Simulation summary

ordered InP₀.₃₇₅Sb₀.₆₂₅ in Cm, No. 8, Cm site ordering, fraction of unlike pairs = 29%; PBEsol; volume per atom: 30.9 A^3/atom
Ta₂Ag₉Ni in P4/mmm, No. 123, in the Ta₂Pt₉Ni lattice; HSE06; calculated band-gap energy: 0.00 eV
RbSrSb in P63/mmc, on the lattice of KSrSb; r2SCAN; elastic stiffness c33: 43.58 GPa; elastic stiffness c44: 24.66 GPa; VRH Poisson's ratio: 0.229; longitudinal acoustic velocity (polycrystalline average): 3.586 km s⁻¹; transverse sound velocity vt of the polycrystalline aggregate: 2.126 km s⁻¹; Debye temperature from elastic constants: 213.6 K
ordered CdTe₀.₅S₀.₂₅Se₀.₂₅ in Cm, No. 8; GW (G₀W₀@HSE06); calculated smallest direct gap: 1.586 eV
C14H10Ga2Cl4O4 in P-1; HSE06+D3(BJ); calculated band-gap energy: 4.13 eV
Ti₂Mn₃Al in Cmmm, No. 65; PET-OMat-S (machine-learned potential); bulk modulus K: 133 GPa
Zr₈Rh₂FeNi in P42₁2, No. 90, ε_biax = -2.25% in the (001) plane; MACE-MPA-0 (machine-learned potential); E(ε) − E(0): 12.78 meV per atom; half-trace of the in-plane stress tensor (compression negative): -4.808 GPa
Mn₂Ga₂Se₅ in P3̄m1, No. 164; LDA (remark: not the ground state); bulk modulus K: 44 GPa
KAgPtF₆ in P312, No. 149, ε_biax = +2% in the (0001) plane; PBEsol; volume per atom: 17.7 A^3/atom
Sc₄ZnAuAg₆ in I4mm, No. 107; HSE06; density of states within about 0.4 eV of the Fermi energy: 0.245 states/eV per atom
V5RhCd2 in P-4m2; PBEsol; 589 nm reflectivity: 61.67 %; real refractive index (589 nm): 3.129; absorption index k at 589 nm: 3.950; real refractive index (193 nm): 0.991; absorption index k at 193 nm: 2.016
ordered Ca₂AsCl₀.₅I₀.₅ in R3̄m, No. 166, R3̄m site ordering, fraction of unlike pairs = 20%; PBEsol; ΔEf: -1.43 eV per atom
Hf3ZrFe4 in P4/mmm, +3.38% shear strain between [110] and [001]; PET-OMat-S (machine-learned potential); E(ε) − E(0): 3.436 meV per atom; shear stress σs: 2.098 GPa
TaAsS in Immm; r2SCAN; density of states within about 0.2 eV of the Fermi energy: 0.542 states/eV per atom
CsCuSe in Cmcm; PET-MAD-S 1.6+D3(BJ) (machine-learned potential); bulk modulus K: 16 GPa
CaLaAuCd in F-43m, on the lattice of CaLaAuZn; HSE06; density of states within about 0.2 eV of the Fermi energy: 0.538 states/eV per atom; Fermi velocity averaged over the Fermi surface: 4.996 10⁵ m/s
C₁₀H₁₀F₄N₂Zn in P2₁/c, No. 14; r2SCAN+D3(BJ); volume per atom: 9.4 A^3/atom
RbCl₃ in R3̄m, No. 166, in the KCl₃ lattice; PBEsol; elastic stiffness c11: 14.43 GPa; elastic stiffness c12: 17.05 GPa; elastic stiffness c13: 16.24 GPa; elastic stiffness c33: 23.81 GPa; elastic stiffness c44: -2.01 GPa
IrFeZn6 in Pmm2; HSE06 (remark: not the ground state); ΔEf: -0.11 eV per atom
FePt3Cd2 in P4/mmm; SOGGA; ΔEf: -0.25 eV per atom
WZnAl₂ in I4̄m2, No. 119; BEEF-vdW; bulk modulus K: 147 GPa
Ag₂HgSiSeTe₃ in Cm, No. 8; PET-MAD-S 1.6+D3(BJ) (machine-learned potential); volume per atom: 29.4 A^3/atom
Pu in P21/m; OFR2 (remark: doubtful); magnetization M: 0.12 Bohr magnetons per atom
C16H4F6P2Se2 in P-1, at 6 GPa; rVV10; hole eff. mass (directional harmonic avg.): 1.380 mₑ